Computed values

Task: estimate the DD-r2SCAN result for a N$_{O}$ center in rutile germania [P4$_{2}$/mnm] (net magnetization 0 μB (q = +5), 1 μB (q = +4), metastable geometry for q = +5) (remark: it has rearranged away from the named sites; the same atoms are lower as another defect; an unsure charge correction; such values missed their lab check).
Answer: emission linewidth at 0 K for electron capture by the +5 charge state 0.69 eV

Q: What does DD-r2SCAN give for Vac$_{O}$–Vac$_{O}$ in ordered Hf$_{0.5}$Zr$_{0.5}$O$_{2}$ [Pc] (first O site with 2 Hf and 1 Zr neighbours (average 2.11 Å), second O site with 2 Hf and 2 Zr neighbours (average 2.19 Å), total moment 1 μB in the +3 charge state and 0 μB in the +2 state, +3 state in a metastable structure) (remark: one charge is never the lowest (negative U); the pair isn't bound at some charges; the host also self-traps holes; such values missed their lab check)?
A: The emission bandwidth at 0 K for hole capture by a center of charge +2 is 0.50 eV.